{"compound": "Zr₃Ni₁₂In", "space_group": "P4/mmm", "method": "DFT (r2SCAN)", "elastic constant (C11) [GPa]": 268, "elastic constant (C12) [GPa]": 139, "elastic constant (C13) [GPa]": 144, "elastic constant (C33) [GPa]": 263, "elastic constant (C44) [GPa]": 108, "elastic constant (C66) [GPa]": 105}
{"compound": "Au2SbF8", "space_group": "C2/m", "system": "121Sb Mössbauer spectrum", "method": "r²SCAN+rVV10", "isomer shift against InSb (Sb) [mm/s]": 9.57, "quadrupole coupling (Sb) [mm/s]": -9.83, "field gradient Vzz (Sb) [×10²¹ V/m²]": 22.4, "field gradient's asymmetry (Sb)": 0.08}